Simulation summary

Hf0.75Zr0.25O2 with the monoclinic P21/c structure, La acceptors on 6.25% of the cation sublattice, O-site vacancies (1.56%) providing charge compensation, σ = 0, single SQS configuration, Hf23Zr7La2O63 | r2SCAN+rVV10 | effective coordination number of La: 6.1 | mean bond length of La: 2.359 Å | effective coordination number of Hf: 6.7 | mean bond length of Hf: 2.129 Å | effective coordination number of Zr: 6.5 | mean bond length of Zr: 2.137 Å
orthorhombic antipolar Hf0.5Zr0.5O2 (space group No. 61, Pbca) containing lanthanum on 6.25% of its cation sites and charge-balancing oxygen vacancies on 1.56% of its O sites, Hf15Zr15La2O63 SQS supercell, one configuration, matched to the polar phase's (001) plane at -2% biaxial strain, own lowest-energy orientation | r2SCAN+rVV10 | effective coordination number of La: 6.5 | mean bond length of La: 2.389 Å | effective coordination number of Hf: 6.7 | mean bond length of Hf: 2.134 Å | effective coordination number of Zr: 6.6 | mean bond length of Zr: 2.146 Å
tetragonal La:ZrO2 (space group P42/nmc) with 6.25% La on the cation sublattice, 1.56% compensating vacancies on the O sublattice and sequential dopant filling of adjacent cation layers perpendicular to the polar phase's c axis, supercell of Zr30La2O63, σij = 0 for all components | r2SCAN+rVV10 | effective coordination number of La: 7.6 | mean bond length of La: 2.423 Å | effective coordination number of Zr: 6.7 | mean bond length of Zr: 2.157 Å | effective coordination number of O: 3.4 | mean bond length of O: 2.166 Å
HfO2 with the monoclinic P21/c structure, La acceptors on 6.25% of the cation sublattice, O-site vacancies (1.56%) providing charge compensation, Hf30La2O63 SQS supercell, one configuration, matched to the polar phase's (111) plane at +2% biaxial strain, own lowest-energy orientation | r2SCAN+rVV10 | effective coordination number of La: 6.1 | mean bond length of La: 2.368 Å | effective coordination number of Hf: 6.6 | mean bond length of Hf: 2.124 Å | effective coordination number of O: 3.3 | mean bond length of O: 2.127 Å
La–Ge co-doped polar o-phase Hf0.5Zr0.5O2 (Pca2_1) with La on 12.5% and Ge on 6.25% of cation sites, compensated by vacancies on 3.12% of O sites, σ = 0, single SQS configuration, Hf13Zr13La4Ge2O62 | r2SCAN+rVV10 | effective coordination number of La: 6.9 | mean bond length of La: 2.415 Å | effective coordination number of Hf: 6.5 | mean bond length of Hf: 2.127 Å | effective coordination number of Zr: 6.2 | mean bond length of Zr: 2.131 Å
anatase TiO2 supercell of 8 formula units with 4 Ti replaced by La and 2 O vacancies, lowest-energy config. found, stress = 0, SG P21/c | r2SCAN+rVV10 (remark: not checked against measurements; the anatase cell is probably only metastable; the anatase cell is partly reconstructed) | effective coordination number of La: 6 | largest displacement of La from its ideal site: 1.14 Å | largest displacement of O from its ideal site: 1.62 Å
monoclinic (P21/c) Hf0.5Zr0.5O2 with La on 6.25% of the cation sites, Y on 6.25% of the cation sites and compensating vacancies on 3.12% of the O sites, stress-free, one quasi-random Hf14Zr14La2Y2O62 cell | r2SCAN+rVV10 | effective coordination number of La: 6.4 | mean bond length of La: 2.400 Å | effective coordination number of Hf: 6.5 | mean bond length of Hf: 2.124 Å | effective coordination number of Zr: 6.4 | mean bond length of Zr: 2.136 Å
La–Sc co-doped polar o-phase Hf0.5Zr0.5O2 (Pca2_1) with La on 6.25% and Sc on 6.25% of cation sites, compensated by vacancies on 3.12% of O sites, σ = 0, single SQS configuration, Hf14Zr14La2Sc2O62 | r2SCAN+rVV10 (remark: the polar phase is strongly distorted) | effective coordination number of La: 7.5 | mean bond length of La: 2.435 Å | effective coordination number of Hf: 6.6 | mean bond length of Hf: 2.130 Å | effective coordination number of Zr: 6.5 | mean bond length of Zr: 2.139 Å
anatase TiO2 with 2 La for Ti and 2 interstitial H in 8 formula units, lowest arrangement found, stress-free, space group P-1 | r2SCAN+rVV10 (remark: not checked against measurements; the anatase cell is partly reconstructed) | effective coordination number of La: 6.8 | largest displacement of La from its ideal site: 0.74 Å | largest displacement of O from its ideal site: 1.31 Å | mean bond length of H: 0.973 Å | shortest bond of H: 0.973 Å | effective coordination number of H: 1
La-doped polar orthorhombic ZrO2 (Pca2₁) with La on 12.5% of cation sites and charge-compensating vacancies on 3.12% of O sites, (001) film, 0% epitaxial strain, one Zr28La4O62 SQS supercell | r2SCAN+rVV10 (remark: the polar phase is strongly distorted) | effective coordination number of La: 7.4 | mean bond length of La: 2.430 Å | effective coordination number of Zr: 6.5 | mean bond length of Zr: 2.146 Å | effective coordination number of O: 3.3 | mean bond length of O: 2.162 Å
polar orthorhombic (Pca21) Hf0.5Zr0.5O2 with La on 3.12% of the cation sites, Gd on 3.12% of the cation sites and compensating vacancies on 1.56% of the O sites, stress-free, one quasi-random Hf15Zr15LaGdO63 cell | r2SCAN+rVV10 | effective coordination number of La: 6.4 | mean bond length of La: 2.401 Å | effective coordination number of Hf: 6.7 | mean bond length of Hf: 2.130 Å | effective coordination number of Zr: 6.6 | mean bond length of Zr: 2.144 Å
(La, H) co-doped anatase TiO2 (1 La_Ti + 1 H_i in 16 f.u.), cell relaxed to zero stress, most favorable configuration found, in space group Pm | r2SCAN+rVV10 (remark: not checked against measurements) | effective coordination number of La: 5.9 | largest displacement of La from its ideal site: 0.06 Å | largest displacement of O from its ideal site: 0.76 Å | mean bond length of H: 0.971 Å | shortest bond of H: 0.971 Å | effective coordination number of H: 1
antipolar Pbca phase of Hf0.5Zr0.5O2 with 12.5% cation-site La and 6.25% anion-site F substitution, σ = 0, single SQS configuration, Hf14Zr14La4O60F4 | r2SCAN+rVV10 | effective coordination number of La: 7.0 | mean bond length of La: 2.391 Å | effective coordination number of Hf: 6.7 | mean bond length of Hf: 2.139 Å | effective coordination number of Zr: 6.7 | mean bond length of Zr: 2.150 Å
La–Si co-doped polar o-phase ZrO2 (Pca2_1) with La on 6.25% and Si on 3.12% of cation sites, compensated by vacancies on 1.56% of O sites, σ = 0, single SQS configuration, Zr29La2SiO63 | r2SCAN+rVV10 | effective coordination number of La: 7.0 | mean bond length of La: 2.396 Å | effective coordination number of Zr: 6.4 | mean bond length of Zr: 2.139 Å | effective coordination number of Si: 4.0 | mean bond length of Si: 1.678 Å
12.5 cat.% La + 6.25 cat.% Si co-doped tetragonal Hf0.5Zr0.5O2 (P42/nmc) with compensating O vacancies on 3.12% of O sites, σ = 0, single SQS configuration, Hf13Zr13La4Si2O62 | r2SCAN+rVV10 (remark: the tetragonal cell is distorted, and is tetragonal only on average) | effective coordination number of La: 7.6 | mean bond length of La: 2.433 Å | effective coordination number of Hf: 6.8 | mean bond length of Hf: 2.149 Å | effective coordination number of Zr: 6.5 | mean bond length of Zr: 2.143 Å
antipolar Pbca phase of Hf0.5Zr0.5O2 with 6.25% cation-site La and 3.12% anion-site F substitution, σ = 0, single SQS configuration, Hf15Zr15La2O62F2 | r2SCAN+rVV10 | effective coordination number of La: 7.0 | mean bond length of La: 2.371 Å | effective coordination number of Hf: 6.8 | mean bond length of Hf: 2.140 Å | effective coordination number of Zr: 6.8 | mean bond length of Zr: 2.149 Å